{"formula": "InSbSe", "sg": "Cm", "case": "2D form, 2-layer stack", "xc": "r2SCAN+D3(BJ)", "calculated electronic band gap [eV]": 1.26}
{"formula": "InBiTe (010) surface", "sg": "Pnma", "case": "thickness t = 6.7 Å", "xc": "HISS", "calculated electronic band gap [eV]": 0.88}
{"formula": "Zn3SSeTe (100) surface", "sg": "Imm2", "case": "thickness t = 4.0 Å", "xc": "HSE06@PBE", "calculated electronic band gap [eV]": 2.82}
{"formula": "WCo (10-10) surface", "sg": "P6_3/mmc", "case": "thickness t = 12.4 Å", "xc": "hybrid DFT (HSE06)", "calculated electronic band gap [eV]": 0.00}
{"formula": "ordered Ba0.5Sr0.5Au2AlSn", "sg": "Imma", "xc": "vdW-DF", "calculated electronic band gap [eV]": 0.00}
{"formula": "BaHfAu2Ga2 (11-20) surface", "sg": "P-6m2", "case": "thickness t = 8.9 Å", "xc": "hybrid DFT (HSE06)", "calculated electronic band gap [eV]": 0.00}
{"formula": "ScIrCoGa (110) surface", "sg": "F-43m", "case": "thickness t = 6.4 Å", "xc": "DFT (LDA)", "calculated electronic band gap [eV]": 0.00}
{"formula": "Po3Se", "sg": "Im-3m", "xc": "DFT (PBEsol)", "calculated electronic band gap [eV]": 0.00}
{"formula": "RbLiO (100) surface", "sg": "Pnma", "case": "thickness t = 9.7 Å", "xc": "hybrid DFT (HSE06)", "calculated electronic band gap [eV]": 1.96}
{"formula": "ordered Cd0.5Zn0.5Se0.5Te0.5", "sg": "Cc", "xc": "hybrid DFT (HSE06)", "calculated electronic band gap [eV]": 1.68}
{"formula": "Ti5WRu6", "case": "(001) slab, around 13 Å thick, {110} surface in the parent cubic setting, substitutional Rh on the outermost Ru sites", "xc": "hybrid DFT (HSE06)", "calculated electronic band gap [eV]": 0.00}
{"formula": "HfTa4Nb5 (101) surface", "sg": "P4/mmm", "case": "thickness t = 12.9 Å", "xc": "DFT (PBEsol)", "calculated electronic band gap [eV]": 0.00}
{"formula": "Fe5Co6Ga (001) surface", "sg": "Immm", "case": "thickness t = 17.9 Å", "xc": "optB86b-vdW", "calculated electronic band gap [eV]": 0.00}
{"formula": "CdSnAs2", "sg": "P-4m2", "xc": "hybrid DFT (HSE06)", "calculated electronic band gap [eV]": 0.00, "lab value": "CdSnAs2 (chalcopyrite, I-42d): band gap = 0.26 eV (0 K)"}
{"formula": "RhMnSe4", "sg": "P2/m", "case": "2D form, 2-layer stack", "xc": "DFT (LDA)", "calculated electronic band gap [eV]": 0.00}
{"formula": "CoPdNi2 (11-20) surface", "sg": "R3m", "case": "thickness t = 7.7 Å", "xc": "DFT (r2SCAN)", "calculated electronic band gap [eV]": 0.00}